DFT results

Pb3ZnNb2O9 in Cm, no. 8 / HSE06 / theoretical band gap: 3.45 eV
SiSe2 in P21/c, no. 14 / HSE06 / theoretical band gap: 2.91 eV [experimental value: SiSe2 (phase not stated): band gap 2.4 eV]
GeI2Br in C2/m, no. 12 / r²SCAN+rVV10 / theoretical band gap: 2.26 eV
Zn8Ga15ZrO32 in R-3m, no. 166 / r²SCANh / theoretical band gap: 0.00 eV
CaBiCrO5 in Pbca, no. 61 / HSE06 / theoretical band gap: 2.14 eV
MgCd15Zn16Se32 in I-4m2, no. 119 / HSEsol / theoretical band gap: 1.82 eV
Ag3HfF7 in Cm / DD-r²SCANH with spin-orbit coupling / theoretical band gap: 5.23 eV
chalcopyrite CuInSe2 in I-42d / HSE06+D3 / theoretical band gap: 0.93 eV [experimental value: band gap 1.04 eV (chalcopyrite)]
RbBiO2 in C2/c, no. 15 / an optimally tuned hybrid with spin-orbit coupling / theoretical band gap: 3.66 eV
Nd2Te5 in Cmcm / r²SCAN+D4 (remark: 4f levels left out) / theoretical band gap: 0.00 eV
K3SbSe4 in I-43m / HSE06 / theoretical band gap: 2.39 eV
AlB2-type ScB2 in P6/mmm, no spin / r²SCAN / theoretical band gap: 0.00 eV [experimental value: ScB2 (P6/mmm): band gap 0 eV (a metal, no gap)]